First-principles data

| formula | space group | system | theory | WF [eV] |
|---|---|---|---|---|
| IrGe | Pnma | (101)-oriented surface | r2SCAN meta-GGA | 4.96 |
| SnGe | C2/m | (310)-oriented surface | r2SCAN meta-GGA | 4.34 |
| SnGa2Te | R3m | (11-20)-oriented surface | r2SCAN+rVV10 | 4.37 |
| ZnPdP2 | Pca21 | (010)-oriented surface | r2SCAN meta-GGA | 4.93 |